Relaxed structures from a DFT study of these cases:
- H2 adsorbed on TiN(111), with a full layer of O in the places of the next N, and H on one O in three, carrying the product of Ru(chd)(CO)3 → Ru(chd)(CO)2* + CO
- the reaction Ru(chd)(CO)2* + H2 → Ru(chd)(CO)2(H2) (which leaves the surface) on TiN(111), with a full layer of O in the places of the next N, and H on one O in three, carrying the product of Ru(chd)(CO)3 → Ru(chd)(CO)2* + CO
- the reaction Ru(chd)(CO)2* + H2 → RuH(chd)(CO)2* + H* (with that H on an atom that held the fragment) on TiN(111), with a full layer of O in the places of the next N, and H on one O in three, carrying the product of Ru(chd)(CO)3 → Ru(chd)(CO)2* + CO
- the reaction Ru(chd)(CO)2* + H2 → RuH(CO)2(chd·H)* (and then RuC8H10O2 leaves to the gas) on TiN(111), with a full layer of O in the places of the next N, and H on one O in three, carrying the product of Ru(chd)(CO)3 → Ru(chd)(CO)2* + CO
- the reaction Ru(chd)(CO)2* + H2 → Ru(chd)(CO)(H2)* + CO on TiN(111), with a full layer of O in the places of the next N, and H on one O in three, carrying the product of Ru(chd)(CO)3 → Ru(chd)(CO)2* + CO

They can include metastable forms and reference structures, such as a clean host or a free molecule. Learned potentials proposed many of the starting structures, and made any amorphous part.

A slab (C8H14N36O26RuTi48), relaxed in r2SCAN+rVV10 with the first 48 atoms held:
133
Lattice="10.3475 0 0 -5.1737 8.9612 0 0 0 30" pbc="T T F"
O 1.725 0 6
O 6.898 0 6
O -0.862 1.494 6
O 4.311 1.494 6
O 1.725 2.987 6
O 6.898 2.987 6
O -0.862 4.481 6
O 4.311 4.481 6
O -3.449 5.974 6
O 1.725 5.974 6
O -0.862 7.468 6
O 4.312 7.468 6
Ti 3.449 0 6.95
Ti 8.623 0 6.95
Ti 0.862 1.494 6.95
Ti 6.036 1.494 6.95
Ti -1.725 2.987 6.95
Ti 3.449 2.987 6.95
Ti 0.862 4.481 6.95
Ti 6.036 4.481 6.95
Ti -1.725 5.974 6.95
Ti 3.449 5.974 6.95
Ti -4.311 7.468 6.95
Ti 0.862 7.468 6.95
N 0 0 8.169
N 5.174 0 8.169
N 2.587 1.494 8.169
N 7.761 1.494 8.169
N 0 2.987 8.169
N 5.174 2.987 8.169
N -2.587 4.481 8.169
N 2.587 4.481 8.169
N 0 5.974 8.169
N 5.174 5.974 8.169
N -2.587 7.468 8.169
N 2.587 7.468 8.169
Ti 1.725 0 9.389
Ti 6.898 0 9.389
Ti -0.862 1.494 9.389
Ti 4.311 1.494 9.389
Ti 1.725 2.987 9.389
Ti 6.898 2.987 9.389
Ti -0.862 4.481 9.389
Ti 4.311 4.481 9.389
Ti -3.449 5.974 9.389
Ti 1.725 5.974 9.389
Ti -0.862 7.468 9.389
Ti 4.312 7.468 9.389
N 0.86 1.495 10.612
N 6.033 1.497 10.612
N -1.721 2.986 10.61
N 3.452 2.985 10.613
N 0.86 4.476 10.61
N 6.032 4.477 10.611
N -1.727 5.978 10.612
N 3.447 5.978 10.613
N -4.307 7.467 10.613
N 0.867 7.468 10.612
N -1.727 8.957 10.613
N 3.448 8.957 10.612
Ti 2.585 1.49 11.836
Ti 7.758 1.491 11.831
Ti 0.001 2.986 11.848
Ti 2.586 4.479 11.832
Ti 7.757 4.479 11.828
Ti 0 5.974 11.828
Ti 5.172 5.973 11.835
Ti 0 8.96 11.835
Ti 5.175 8.957 11.837
Ti 5.172 2.987 11.851
Ti -2.587 7.468 11.853
Ti 2.588 7.469 11.851
N -0.857 1.5 13.062
N 4.316 1.5 13.07
N 1.712 2.986 13.064
N 6.881 2.985 13.064
N -0.857 4.471 13.057
N 4.317 4.469 13.068
N -3.446 5.983 13.067
N 1.731 5.984 13.065
N -0.875 7.468 13.067
N 4.301 7.466 13.071
N -3.443 8.949 13.073
N 1.73 8.949 13.068
Ti 8.662 0.07 14.25
Ti 0.898 1.429 14.248
Ti 6.076 1.421 14.249
Ti 3.367 2.986 14.245
Ti 8.546 2.986 14.233
Ti 0.899 4.546 14.242
Ti -1.685 5.902 14.243
Ti 3.49 5.902 14.249
Ti 0.779 7.464 14.249
Ti 3.486 0.068 14.261
Ti 6.078 4.549 14.251
Ti 5.956 7.468 14.26
O -0.002 0.002 15.278
O 2.583 1.495 15.274
O 7.762 1.496 15.271
O 2.581 4.477 15.273
O 7.761 4.473 15.261
O 0.002 5.967 15.261
O 5.173 5.968 15.271
O 0.001 8.958 15.27
O -0.01 2.997 15.354
O 5.172 2.985 15.382
O -2.581 7.455 15.385
O 2.586 7.466 15.382
H 5.166 2.986 16.345
H -0.101 3.068 16.326
H -2.518 7.358 16.344
H 2.581 7.463 16.344
H 0.885 1.169 17.365
H 1.774 3.566 17.373
H 8.601 2.336 17.516
O -1.652 5.873 17.875
C -1.312 4.809 18.153
C 0.917 1.757 18.277
H 8.204 2.14 18.251
C 1.37 3.101 18.267
Ru -0.759 3.115 18.789
H -0.142 0.336 19.474
C 0.359 1.299 19.503
C 1.162 3.795 19.515
H 1.35 4.865 19.501
C -1.729 3.26 20.419
C 1.036 1.647 20.813
C 1.533 3.1 20.809
H 2.621 3.138 20.937
H 1.871 0.955 20.975
O 8.113 3.349 21.445
H 0.338 1.48 21.636
H 1.106 3.655 21.648

A slab (C8H14N36O26RuTi48), relaxed in r2SCAN+rVV10 with the first 48 atoms held:
133
Lattice="10.3475 0 0 -5.1737 8.9612 0 0 0 30" pbc="T T F"
O 1.725 0 6
O 6.898 0 6
O -0.862 1.494 6
O 4.311 1.494 6
O 1.725 2.987 6
O 6.898 2.987 6
O -0.862 4.481 6
O 4.311 4.481 6
O -3.449 5.974 6
O 1.725 5.974 6
O -0.862 7.468 6
O 4.312 7.468 6
Ti 3.449 0 6.95
Ti 8.623 0 6.95
Ti 0.862 1.494 6.95
Ti 6.036 1.494 6.95
Ti -1.725 2.987 6.95
Ti 3.449 2.987 6.95
Ti 0.862 4.481 6.95
Ti 6.036 4.481 6.95
Ti -1.725 5.974 6.95
Ti 3.449 5.974 6.95
Ti -4.311 7.468 6.95
Ti 0.862 7.468 6.95
N 0 0 8.169
N 5.174 0 8.169
N 2.587 1.494 8.169
N 7.761 1.494 8.169
N 0 2.987 8.169
N 5.174 2.987 8.169
N -2.587 4.481 8.169
N 2.587 4.481 8.169
N 0 5.974 8.169
N 5.174 5.974 8.169
N -2.587 7.468 8.169
N 2.587 7.468 8.169
Ti 1.725 0 9.389
Ti 6.898 0 9.389
Ti -0.862 1.494 9.389
Ti 4.311 1.494 9.389
Ti 1.725 2.987 9.389
Ti 6.898 2.987 9.389
Ti -0.862 4.481 9.389
Ti 4.311 4.481 9.389
Ti -3.449 5.974 9.389
Ti 1.725 5.974 9.389
Ti -0.862 7.468 9.389
Ti 4.312 7.468 9.389
N 0.86 1.496 10.613
N 6.033 1.498 10.612
N -1.72 2.988 10.612
N 3.453 2.986 10.614
N 0.861 4.475 10.611
N 6.033 4.477 10.613
N -1.728 5.978 10.612
N 3.447 5.976 10.613
N -4.308 7.466 10.613
N 0.866 7.468 10.61
N -1.729 8.957 10.611
N 3.448 8.957 10.611
Ti 5.171 0 11.827
Ti 2.585 1.492 11.838
Ti 7.76 1.494 11.827
Ti 0.002 2.987 11.85
Ti -2.587 4.48 11.832
Ti 2.588 4.476 11.835
Ti -0.001 5.972 11.828
Ti 5.171 5.973 11.839
Ti 2.588 7.467 11.847
Ti 5.174 8.958 11.836
Ti 5.174 2.988 11.852
Ti -2.589 7.468 11.852
N -0.856 1.502 13.065
N 4.315 1.503 13.068
N 1.714 2.985 13.071
N 6.885 2.988 13.066
N -0.856 4.467 13.064
N 4.316 4.47 13.074
N -3.445 5.982 13.07
N 1.73 5.981 13.061
N -0.879 7.467 13.061
N 4.3 7.466 13.068
N -3.443 8.948 13.071
N 1.73 8.951 13.057
Ti 8.659 0.064 14.244
Ti 6.073 1.422 14.241
Ti 8.539 2.983 14.247
Ti 0.901 4.55 14.246
Ti -1.685 5.902 14.245
Ti 3.486 5.911 14.25
Ti 0.782 7.466 14.231
Ti 3.491 0.066 14.254
Ti 0.904 1.421 14.25
Ti 3.369 2.988 14.26
Ti 6.074 4.55 14.258
Ti 5.957 7.466 14.255
O 2.587 1.489 15.273
O 7.763 1.488 15.258
O -2.584 4.477 15.266
O 2.582 4.482 15.279
O 0.005 5.972 15.256
O 5.168 5.973 15.277
O 0.004 8.956 15.267
O 5.166 8.958 15.278
O -0.003 2.986 15.38
O 5.182 2.979 15.383
O -2.579 7.461 15.382
O 2.561 7.482 15.363
H 5.257 2.914 16.342
H -0.017 2.991 16.342
H -2.493 7.428 16.342
H 2.409 7.569 16.324
H 3.042 5.664 17.304
H 4.35 7.87 17.267
O 6.433 1.684 17.895
O -0.845 7.022 17.895
C 6.734 0.623 18.216
C 3.255 6.216 18.214
C 0.226 7.289 18.215
C 3.977 7.444 18.193
Ru 1.927 7.837 18.886
H 9.651 0.159 19.422
C 4.07 8.113 19.446
H 2.048 4.997 19.489
C 2.732 5.84 19.482
H 1.163 7.787 20.46
H 1.627 8.524 20.466
C 3.58 6 20.727
H 5.443 7.124 20.749
C 4.365 7.321 20.702
H 4.268 5.149 20.796
H 2.941 5.946 21.61
H 4.129 7.929 21.578

A slab (C8H12N36O26RuTi48), relaxed in r2SCAN+rVV10 with the first 48 atoms held:
131
Lattice="10.3475 0 0 -5.1737 8.9612 0 0 0 30" pbc="T T F"
O 1.725 0 6
O 6.898 0 6
O -0.862 1.494 6
O 4.311 1.494 6
O 1.725 2.987 6
O 6.898 2.987 6
O -0.862 4.481 6
O 4.311 4.481 6
O -3.449 5.974 6
O 1.725 5.974 6
O -0.862 7.468 6
O 4.312 7.468 6
Ti 3.449 0 6.95
Ti 8.623 0 6.95
Ti 0.862 1.494 6.95
Ti 6.036 1.494 6.95
Ti -1.725 2.987 6.95
Ti 3.449 2.987 6.95
Ti 0.862 4.481 6.95
Ti 6.036 4.481 6.95
Ti -1.725 5.974 6.95
Ti 3.449 5.974 6.95
Ti -4.311 7.468 6.95
Ti 0.862 7.468 6.95
N 0 0 8.169
N 5.174 0 8.169
N 2.587 1.494 8.169
N 7.761 1.494 8.169
N 0 2.987 8.169
N 5.174 2.987 8.169
N -2.587 4.481 8.169
N 2.587 4.481 8.169
N 0 5.974 8.169
N 5.174 5.974 8.169
N -2.587 7.468 8.169
N 2.587 7.468 8.169
Ti 1.725 0 9.389
Ti 6.898 0 9.389
Ti -0.862 1.494 9.389
Ti 4.311 1.494 9.389
Ti 1.725 2.987 9.389
Ti 6.898 2.987 9.389
Ti -0.862 4.481 9.389
Ti 4.311 4.481 9.389
Ti -3.449 5.974 9.389
Ti 1.725 5.974 9.389
Ti -0.862 7.468 9.389
Ti 4.312 7.468 9.389
N 0.86 1.495 10.613
N 6.034 1.498 10.611
N -1.719 2.988 10.612
N 3.453 2.986 10.614
N 0.862 4.476 10.611
N 6.033 4.477 10.613
N -1.728 5.978 10.612
N 3.448 5.976 10.613
N -4.309 7.466 10.613
N 0.867 7.468 10.61
N -1.729 8.957 10.611
N 3.448 8.957 10.611
Ti 5.171 0 11.826
Ti 2.585 1.492 11.837
Ti 7.762 1.494 11.827
Ti 0.003 2.988 11.848
Ti 2.589 4.476 11.836
Ti 7.76 4.48 11.832
Ti -0.001 5.972 11.828
Ti 5.172 5.972 11.839
Ti 2.588 7.467 11.847
Ti 5.173 8.958 11.836
Ti 5.175 2.987 11.851
Ti -2.591 7.469 11.85
N -0.857 1.501 13.067
N 4.314 1.504 13.067
N 1.714 2.985 13.071
N 6.885 2.989 13.065
N -0.856 4.466 13.064
N 4.315 4.471 13.075
N -3.445 5.982 13.07
N 1.73 5.981 13.06
N -0.877 7.467 13.061
N 4.301 7.467 13.068
N -3.443 8.948 13.07
N 1.73 8.952 13.055
Ti 0.903 1.42 14.25
Ti 6.072 1.423 14.238
Ti 8.539 2.982 14.246
Ti 0.901 4.55 14.247
Ti -1.685 5.903 14.245
Ti 0.791 7.466 14.237
Ti 3.491 0.065 14.253
Ti 8.654 0.056 14.253
Ti 3.37 2.988 14.26
Ti 6.072 4.55 14.26
Ti 3.479 5.921 14.255
Ti 5.959 7.465 14.255
O 2.587 1.488 15.27
O 7.761 1.489 15.255
O -2.584 4.477 15.264
O 2.582 4.481 15.277
O 0.004 5.972 15.253
O 5.167 5.974 15.277
O 0.003 8.957 15.26
O 5.167 8.958 15.276
O -0.004 2.987 15.379
O 5.183 2.978 15.383
O -2.576 7.461 15.381
O 2.561 7.483 15.363
H 5.272 2.889 16.34
H -0.02 2.996 16.341
H -2.464 7.426 16.339
H 2.37 7.59 16.346
H 4.54 7.742 17.22
H 3.263 5.561 17.268
O 6.349 1.698 17.871
O -0.894 7.068 17.878
C 6.687 0.62 18.106
C 0.207 7.32 18.115
C 4.101 7.389 18.147
C 3.376 6.147 18.174
Ru 1.962 7.817 18.556
H 9.681 0.212 19.232
H 2.037 4.956 19.319
C 2.702 5.812 19.346
C 4.086 8.175 19.296
C 3.137 6.277 20.711
C 3.932 7.604 20.682
H 4.933 7.453 21.105
H 3.743 5.483 21.168
H 3.452 8.347 21.323
H 2.256 6.375 21.35

A slab (C8H14N36O26RuTi48), relaxed in r2SCAN+rVV10 with the first 48 atoms held:
133
Lattice="10.3475 0 0 -5.1737 8.9612 0 0 0 30" pbc="T T F"
O 1.725 0 6
O 6.898 0 6
O -0.862 1.494 6
O 4.311 1.494 6
O 1.725 2.987 6
O 6.898 2.987 6
O -0.862 4.481 6
O 4.311 4.481 6
O -3.449 5.974 6
O 1.725 5.974 6
O -0.862 7.468 6
O 4.312 7.468 6
Ti 3.449 0 6.95
Ti 8.623 0 6.95
Ti 0.862 1.494 6.95
Ti 6.036 1.494 6.95
Ti -1.725 2.987 6.95
Ti 3.449 2.987 6.95
Ti 0.862 4.481 6.95
Ti 6.036 4.481 6.95
Ti -1.725 5.974 6.95
Ti 3.449 5.974 6.95
Ti -4.311 7.468 6.95
Ti 0.862 7.468 6.95
N 0 0 8.169
N 5.174 0 8.169
N 2.587 1.494 8.169
N 7.761 1.494 8.169
N 0 2.987 8.169
N 5.174 2.987 8.169
N -2.587 4.481 8.169
N 2.587 4.481 8.169
N 0 5.974 8.169
N 5.174 5.974 8.169
N -2.587 7.468 8.169
N 2.587 7.468 8.169
Ti 1.725 0 9.389
Ti 6.898 0 9.389
Ti -0.862 1.494 9.389
Ti 4.311 1.494 9.389
Ti 1.725 2.987 9.389
Ti 6.898 2.987 9.389
Ti -0.862 4.481 9.389
Ti 4.311 4.481 9.389
Ti -3.449 5.974 9.389
Ti 1.725 5.974 9.389
Ti -0.862 7.468 9.389
Ti 4.312 7.468 9.389
N 0.86 1.497 10.613
N 6.033 1.498 10.612
N -1.72 2.988 10.612
N 3.453 2.986 10.614
N 0.861 4.476 10.612
N 6.034 4.476 10.613
N -1.728 5.977 10.613
N 3.447 5.976 10.612
N -4.308 7.466 10.612
N 0.866 7.467 10.61
N -1.729 8.957 10.611
N 3.447 8.957 10.61
Ti 2.585 1.492 11.835
Ti 7.761 1.494 11.829
Ti 2.588 4.477 11.837
Ti 7.76 4.479 11.835
Ti -0.002 5.972 11.831
Ti 5.172 5.971 11.836
Ti 2.587 7.467 11.848
Ti -0.003 8.959 11.828
Ti 5.173 8.959 11.832
Ti 0.001 2.989 11.851
Ti 5.174 2.987 11.853
Ti -2.589 7.468 11.851
N -0.856 1.503 13.065
N 4.315 1.503 13.067
N 1.714 2.986 13.071
N 6.885 2.987 13.068
N -0.857 4.468 13.068
N 4.318 4.468 13.073
N -3.445 5.98 13.07
N 1.73 5.981 13.063
N -0.879 7.466 13.063
N 4.299 7.466 13.064
N -3.443 8.949 13.068
N 1.729 8.951 13.057
Ti 8.66 0.065 14.242
Ti 0.903 1.422 14.248
Ti 6.075 1.422 14.243
Ti 8.539 2.983 14.249
Ti 0.902 4.55 14.25
Ti -1.684 5.902 14.249
Ti 3.485 5.909 14.248
Ti 0.785 7.466 14.233
Ti 5.954 7.466 14.246
Ti 3.492 0.068 14.251
Ti 3.369 2.987 14.26
Ti 6.073 4.549 14.261
O 2.586 1.487 15.27
O 7.762 1.487 15.261
O -2.585 4.478 15.27
O 2.585 4.483 15.278
O 0.002 5.976 15.271
O 5.17 5.975 15.274
O 0 8.953 15.261
O 5.168 8.958 15.273
O -0.002 2.985 15.382
O 5.18 2.974 15.385
O -2.589 7.466 15.382
O 2.577 7.477 15.354
H 5.242 2.877 16.344
H -0.009 2.981 16.344
H -2.594 7.467 16.345
H 2.488 7.548 16.326
H 3.476 5.649 17.364
H 4.363 8.046 17.374
H 0.842 6.816 17.516
O 6.112 1.391 17.875
C 6.452 0.327 18.153
C 3.508 6.237 18.277
H 0.448 6.617 18.251
C 3.959 7.581 18.268
Ru 1.83 7.593 18.789
H 9.113 0.383 19.503
H 2.449 4.814 19.472
C 2.95 5.777 19.502
C 3.751 8.274 19.515
C 0.859 7.738 20.418
C 3.626 6.125 20.813
C 4.122 7.579 20.81
H 5.21 7.617 20.938
H 4.462 5.434 20.974
O 0.354 7.825 21.444
H 2.928 5.956 21.635
H 3.695 8.132 21.648

A slab (C8H14N36O26RuTi48), relaxed in r2SCAN+rVV10 with the first 48 atoms held:
133
Lattice="10.3475 0 0 -5.1737 8.9612 0 0 0 30" pbc="T T F"
O 1.725 0 6
O 6.898 0 6
O -0.862 1.494 6
O 4.311 1.494 6
O 1.725 2.987 6
O 6.898 2.987 6
O -0.862 4.481 6
O 4.311 4.481 6
O -3.449 5.974 6
O 1.725 5.974 6
O -0.862 7.468 6
O 4.312 7.468 6
Ti 3.449 0 6.95
Ti 8.623 0 6.95
Ti 0.862 1.494 6.95
Ti 6.036 1.494 6.95
Ti -1.725 2.987 6.95
Ti 3.449 2.987 6.95
Ti 0.862 4.481 6.95
Ti 6.036 4.481 6.95
Ti -1.725 5.974 6.95
Ti 3.449 5.974 6.95
Ti -4.311 7.468 6.95
Ti 0.862 7.468 6.95
N 0 0 8.169
N 5.174 0 8.169
N 2.587 1.494 8.169
N 7.761 1.494 8.169
N 0 2.987 8.169
N 5.174 2.987 8.169
N -2.587 4.481 8.169
N 2.587 4.481 8.169
N 0 5.974 8.169
N 5.174 5.974 8.169
N -2.587 7.468 8.169
N 2.587 7.468 8.169
Ti 1.725 0 9.389
Ti 6.898 0 9.389
Ti -0.862 1.494 9.389
Ti 4.311 1.494 9.389
Ti 1.725 2.987 9.389
Ti 6.898 2.987 9.389
Ti -0.862 4.481 9.389
Ti 4.311 4.481 9.389
Ti -3.449 5.974 9.389
Ti 1.725 5.974 9.389
Ti -0.862 7.468 9.389
Ti 4.312 7.468 9.389
N 0.86 1.496 10.612
N 6.034 1.497 10.612
N -1.72 2.987 10.612
N 3.453 2.986 10.612
N 0.86 4.476 10.611
N 6.033 4.477 10.612
N -1.728 5.978 10.612
N 3.447 5.977 10.612
N -4.308 7.467 10.613
N 0.866 7.467 10.611
N -1.728 8.956 10.612
N 3.447 8.957 10.612
Ti 2.585 1.491 11.835
Ti 7.76 1.494 11.831
Ti 0 2.986 11.85
Ti 2.588 4.478 11.832
Ti 7.76 4.479 11.834
Ti -0.001 5.972 11.83
Ti 5.172 5.974 11.837
Ti 2.587 7.468 11.849
Ti -0.001 8.96 11.83
Ti 5.174 8.959 11.836
Ti 5.174 2.988 11.85
Ti -2.588 7.468 11.852
N -0.857 1.502 13.067
N 4.315 1.503 13.065
N 1.711 2.984 13.067
N 6.885 2.988 13.066
N -0.857 4.468 13.065
N 4.316 4.47 13.069
N -3.444 5.983 13.07
N 1.73 5.982 13.063
N -0.876 7.466 13.065
N 4.301 7.465 13.068
N -3.444 8.948 13.07
N 1.729 8.95 13.061
Ti 8.659 0.059 14.245
Ti 6.074 1.423 14.242
Ti 3.367 2.986 14.247
Ti 8.541 2.984 14.246
Ti 0.901 4.549 14.245
Ti -1.685 5.902 14.248
Ti 0.785 7.466 14.245
Ti 3.489 0.067 14.251
Ti 0.902 1.419 14.251
Ti 6.075 4.55 14.253
Ti 3.484 5.909 14.252
Ti 5.957 7.467 14.256
O 5.178 0.001 15.262
O 2.587 1.491 15.269
O 7.757 1.49 15.269
O 2.582 4.476 15.267
O 7.76 4.477 15.268
O 0.003 5.969 15.259
O 5.17 5.971 15.274
O 5.167 8.958 15.277
O -0.001 2.986 15.381
O 5.171 2.985 15.383
O -2.576 7.464 15.385
O 2.572 7.468 15.368
H 0.003 3.002 16.343
H 5.161 2.982 16.346
H -2.493 7.453 16.345
H 2.554 7.523 16.345
H 4.357 7.413 17.238
H 7.467 0.645 17.423
H 2.989 5.347 17.536
O -0.498 7.426 17.863
H 7.913 1.047 18.04
C 0.528 7.868 18.126
C 3.82 7.226 18.165
C 3.458 5.776 18.424
H 4.386 5.21 18.582
Ru 2.139 8.571 18.867
H 5.016 8.779 19.195
C 4.235 8.032 19.273
H 1.558 5.271 19.354
C 2.54 5.651 19.649
C 6.348 0.811 19.955
C 2.356 6.988 20.337
H 2.946 4.93 20.368
C 3.471 7.891 20.451
O 5.758 1.534 20.628
H 1.658 6.984 21.169
H 3.652 8.508 21.323

A slab (C8H12N36O26RuTi48), relaxed in r2SCAN+rVV10 with the first 48 atoms held:
131
Lattice="10.3475 0 0 -5.1737 8.9612 0 0 0 30" pbc="T T F"
O 1.725 0 6
O 6.898 0 6
O -0.862 1.494 6
O 4.311 1.494 6
O 1.725 2.987 6
O 6.898 2.987 6
O -0.862 4.481 6
O 4.311 4.481 6
O -3.449 5.974 6
O 1.725 5.974 6
O -0.862 7.468 6
O 4.312 7.468 6
Ti 3.449 0 6.95
Ti 8.623 0 6.95
Ti 0.862 1.494 6.95
Ti 6.036 1.494 6.95
Ti -1.725 2.987 6.95
Ti 3.449 2.987 6.95
Ti 0.862 4.481 6.95
Ti 6.036 4.481 6.95
Ti -1.725 5.974 6.95
Ti 3.449 5.974 6.95
Ti -4.311 7.468 6.95
Ti 0.862 7.468 6.95
N 0 0 8.169
N 5.174 0 8.169
N 2.587 1.494 8.169
N 7.761 1.494 8.169
N 0 2.987 8.169
N 5.174 2.987 8.169
N -2.587 4.481 8.169
N 2.587 4.481 8.169
N 0 5.974 8.169
N 5.174 5.974 8.169
N -2.587 7.468 8.169
N 2.587 7.468 8.169
Ti 1.725 0 9.389
Ti 6.898 0 9.389
Ti -0.862 1.494 9.389
Ti 4.311 1.494 9.389
Ti 1.725 2.987 9.389
Ti 6.898 2.987 9.389
Ti -0.862 4.481 9.389
Ti 4.311 4.481 9.389
Ti -3.449 5.974 9.389
Ti 1.725 5.974 9.389
Ti -0.862 7.468 9.389
Ti 4.312 7.468 9.389
N 0.861 1.497 10.611
N 6.034 1.498 10.613
N -1.721 2.986 10.612
N 3.455 2.987 10.613
N 0.86 4.476 10.612
N 6.033 4.476 10.612
N -1.727 5.975 10.613
N 3.446 5.977 10.613
N -4.308 7.467 10.611
N 0.865 7.466 10.612
N -1.726 8.957 10.612
N 3.445 8.957 10.611
Ti 5.176 0.001 11.834
Ti 10.345 0 11.829
Ti 2.585 1.494 11.83
Ti 7.759 1.495 11.833
Ti -0.001 2.986 11.85
Ti 2.584 4.479 11.836
Ti 7.757 4.473 11.838
Ti 0 5.974 11.831
Ti 5.173 5.973 11.832
Ti -2.586 7.465 11.845
Ti 2.586 7.469 11.85
Ti 5.178 2.984 11.855
N -0.857 1.503 13.061
N 4.316 1.503 13.067
N 1.71 2.987 13.066
N 6.884 2.984 13.072
N -0.855 4.469 13.066
N 4.316 4.472 13.071
N -3.444 5.981 13.066
N 1.73 5.983 13.07
N -0.876 7.465 13.066
N 4.301 7.459 13.062
N -3.441 8.949 13.062
N 1.728 8.951 13.065
Ti 8.661 0.052 14.227
Ti 0.903 1.427 14.238
Ti 6.076 1.428 14.248
Ti 3.367 2.984 14.249
Ti 8.548 2.983 14.242
Ti -1.688 5.901 14.25
Ti 5.958 7.464 14.244
Ti 3.492 0.068 14.252
Ti 0.9 4.546 14.256
Ti 6.074 4.548 14.257
Ti 3.484 5.906 14.265
Ti 0.783 7.461 14.253
O -5.168 8.956 15.241
O 2.581 1.487 15.265
O 7.784 1.471 15.331
O 2.584 4.476 15.266
O 7.762 4.474 15.26
O -0.005 5.971 15.263
O 5.173 5.978 15.266
O -0.002 8.956 15.251
O -0.009 2.985 15.382
O 5.162 2.986 15.372
O -2.585 7.465 15.381
O 2.577 7.482 15.373
H -0.096 2.985 16.344
H 5.158 3 16.338
H -2.563 7.457 16.345
H 2.585 7.666 16.329
H 4.332 7.86 17.292
H 0.357 1.023 17.353
Ru 7.779 1.356 17.686
C 6.204 0.354 17.911
C 6.967 3.03 17.851
C -0.428 0.828 18.075
O 6.431 4.029 18.081
C 4.016 8.562 18.06
O 0.134 8.703 18.303
C -0.868 1.81 18.982
H -0.404 2.789 19.049
H 2.831 7.184 19.201
C 3.605 7.933 19.379
C 8.311 1.413 19.74
H 4.464 7.391 19.793
H 7.845 2.189 20.341
C 8.286 0.036 20.371
H 2.094 8.777 20.698
H 8.906 0.043 21.275

A slab (C8H14N36O26RuTi48), relaxed in r2SCAN+rVV10 with the first 48 atoms held:
133
Lattice="10.3475 0 0 -5.1737 8.9612 0 0 0 30" pbc="T T F"
O 1.725 0 6
O 6.898 0 6
O -0.862 1.494 6
O 4.311 1.494 6
O 1.725 2.987 6
O 6.898 2.987 6
O -0.862 4.481 6
O 4.311 4.481 6
O -3.449 5.974 6
O 1.725 5.974 6
O -0.862 7.468 6
O 4.312 7.468 6
Ti 3.449 0 6.95
Ti 8.623 0 6.95
Ti 0.862 1.494 6.95
Ti 6.036 1.494 6.95
Ti -1.725 2.987 6.95
Ti 3.449 2.987 6.95
Ti 0.862 4.481 6.95
Ti 6.036 4.481 6.95
Ti -1.725 5.974 6.95
Ti 3.449 5.974 6.95
Ti -4.311 7.468 6.95
Ti 0.862 7.468 6.95
N 0 0 8.169
N 5.174 0 8.169
N 2.587 1.494 8.169
N 7.761 1.494 8.169
N 0 2.987 8.169
N 5.174 2.987 8.169
N -2.587 4.481 8.169
N 2.587 4.481 8.169
N 0 5.974 8.169
N 5.174 5.974 8.169
N -2.587 7.468 8.169
N 2.587 7.468 8.169
Ti 1.725 0 9.389
Ti 6.898 0 9.389
Ti -0.862 1.494 9.389
Ti 4.311 1.494 9.389
Ti 1.725 2.987 9.389
Ti 6.898 2.987 9.389
Ti -0.862 4.481 9.389
Ti 4.311 4.481 9.389
Ti -3.449 5.974 9.389
Ti 1.725 5.974 9.389
Ti -0.862 7.468 9.389
Ti 4.312 7.468 9.389
N 0.861 1.497 10.611
N 6.034 1.498 10.613
N -1.721 2.986 10.612
N 3.455 2.987 10.613
N 0.86 4.476 10.611
N 6.033 4.476 10.612
N -1.728 5.975 10.613
N 3.447 5.977 10.613
N -4.308 7.467 10.611
N 0.865 7.466 10.612
N -1.726 8.957 10.612
N 3.446 8.958 10.611
Ti 5.176 0.001 11.834
Ti 10.346 0 11.83
Ti 2.585 1.494 11.83
Ti 7.759 1.495 11.834
Ti 2.584 4.479 11.835
Ti 7.757 4.473 11.839
Ti 0 5.974 11.83
Ti 5.173 5.973 11.833
Ti -2.587 7.465 11.845
Ti 2.586 7.469 11.849
Ti -0.001 2.986 11.85
Ti 5.178 2.985 11.855
N -0.856 1.504 13.063
N 4.315 1.502 13.068
N 1.71 2.987 13.066
N 6.884 2.984 13.073
N -0.856 4.468 13.066
N 4.316 4.472 13.071
N -3.444 5.981 13.066
N 1.73 5.983 13.069
N -0.876 7.466 13.065
N 4.301 7.459 13.062
N -3.441 8.95 13.063
N 1.728 8.951 13.064
Ti 8.661 0.051 14.226
Ti 0.902 1.427 14.241
Ti 6.076 1.429 14.247
Ti 3.367 2.984 14.25
Ti 8.548 2.982 14.246
Ti -1.689 5.901 14.248
Ti 5.959 7.465 14.245
Ti 3.491 0.068 14.253
Ti 0.9 4.545 14.254
Ti 6.074 4.548 14.257
Ti 3.484 5.906 14.265
Ti 0.784 7.462 14.251
O -5.168 8.956 15.241
O -0.002 8.956 15.249
O 2.582 1.488 15.265
O 7.783 1.469 15.334
O 2.583 4.477 15.265
O 7.761 4.474 15.26
O -0.003 5.973 15.261
O 5.172 5.978 15.266
O -0.009 2.987 15.384
O 5.161 2.986 15.373
O -2.584 7.464 15.382
O 2.575 7.481 15.371
H -0.089 3.005 16.347
H 5.153 3.001 16.338
H -2.56 7.449 16.346
H 2.586 7.676 16.326
H 4.328 7.831 17.271
H 0.342 1 17.374
H -0.637 5.374 17.613
Ru 7.765 1.316 17.694
C 6.19 0.31 17.894
C 6.951 2.988 17.87
C 4.004 8.519 18.048
C -0.444 0.787 18.089
O 6.414 3.986 18.1
H -1.09 5.044 18.104
O 0.118 8.655 18.274
C -0.893 1.751 19.011
H -0.434 2.729 19.097
H 2.821 7.113 19.157
C 3.587 7.866 19.354
C 8.281 1.338 19.752
H 4.446 7.326 19.767
H 7.808 2.103 20.363
C 3.075 8.911 20.357
H 2.051 8.683 20.662
H 3.679 8.902 21.272
